DFT (PBEsol) predicts that Ti4RhPd (P4/mmm) (-2% biaxial strain in the (001) plane) has a lowest Γ-point phonon frequency excluding acoustic modes (imaginary reported as negative) of 102.5 cm^-1.

hybrid DFT (HSE06) gives tetragonal MgTaCo2 (No. 123) (remark: doubtful) a lowest Γ-point phonon frequency excluding acoustic modes (imaginary reported as negative) of 161.9 cm^-1.

DFT (PBEsol) predicts that monoclinic AlPS2Se2 (No. 5) has a lowest Γ-point phonon frequency excluding acoustic modes (imaginary reported as negative) of 58.94 cm^-1, an average high-frequency dielectric constant of 6.274 and a direction-averaged n(0) of 2.505.

DFT (r2SCAN) predicts that monoclinic CaMg5Se6 (No. 12) (-0.5% biaxial strain in the (100) plane) has a lowest Γ-point phonon frequency excluding acoustic modes (imaginary reported as negative) of 96.39 cm^-1, an average high-frequency dielectric constant of 5.692 and a direction-averaged n(0) of 2.386.

hybrid DFT (HSE06) gives B2 rhodium aluminide (No. 221) (-2% biaxial strain in the (110) plane) a lowest Γ-point phonon frequency excluding acoustic modes (imaginary reported as negative) of 274.9 cm^-1.

DFT (PBEsol) predicts that rhombohedral MgBiO3 (No. 148) (-2% biaxial strain in the (10-10) plane) has a lowest Γ-point phonon frequency excluding acoustic modes (imaginary reported as negative) of 96.50 cm^-1.

SevenNet-0 (machine-learned potential) gives Cu2InGaSe4 (I-4) a lowest Γ-point phonon frequency excluding acoustic modes (imaginary reported as negative) of 49.62 cm^-1.

PET-OMat-S (machine-learned potential) gives Ba2InSi3 (Cm) a lowest Γ-point phonon frequency excluding acoustic modes (imaginary reported as negative) of 55.78 cm^-1.